DFT-r2SCAN predicts that ScNi4In (F-43m) has an electron-phonon coupling constant λ of 0.246 and an electrons' mean free path at 300 K of 5.284 nm.
DFT-r2SCAN predicts that MoWVSi6 (Fmm2) has an electron-phonon coupling constant λ of 0.211 and an electrons' mean free path at 300 K of 10.27 nm.